Within HSE06 ΔSCF on r2SCAN geometries, an O atom (of a hydroxyl; neighbours Zn at 2.03 Å (which has 4 O), Zn at 2.05 Å (4 O), In at 2.47 Å (6 O); H at 0.968 Å; 0.97 Å from the defect) at interstitial H (charge +1; as a hydroxyl; nearest metals Zn at 2.5 Å, Zn at 2.5 Å, In at 2.8 Å, Zn at 3.4 Å and In at 3.5 Å) in underdense amorphous InGaZnO₄ of density 5.53 g/cm³ (remark: a learned potential made the glass; without the cell's charged background, about 0.2 eV higher per unit of positive charge) is found to have an O 1s core-level shift (CLS) from the mean O binding energy in the pristine film of 1.72 eV. Within scalar-relativistic ωB97M-V, a free pair of neutral mercury and bismuth atoms (lowest electronic state found, relative to the separate atoms) (remark: not checked against measurements; lacks spin-orbit coupling, which matters here) is found to have an E_int at R = 1.2 Å of 180.1 eV, an E_int at R = 1.3 Å of 118.2 eV, an E_int at R = 1.4 Å of 77.34 eV, an E_int at R = 1.5 Å of 50.77 eV, an E_int at R = 1.6 Å of 33.40 eV and an E_int at R = 1.8 Å of 14.45 eV.